Computed values

Si/SiGe (46.875% Ge) heterojunction grown on Si0.28125Ge0.71875(001) | HSE06 + spin-orbit coupling | electron barrier from the first layer into the second: 0.407 eV | hole barrier from the first layer into the second: -0.226 eV | calculated first layer's gap: 0.648 eV | calculated second layer's gap: 0.830 eV
crystalline Lu3Mg on amorphous HfSiO4 | r²SCAN (remark: a learned potential made the glass) | work function of the parted electrode: 3.202 eV | unrelaxed work of separation: 3.355 J/m²